Calculated properties

Compound  Space group  System  Theory  Calculated VBM–CBM gap [eV]
monoclinic MgY₂F₈  C2/m  -1.5% [010] uniaxial strain  HSE06  9.59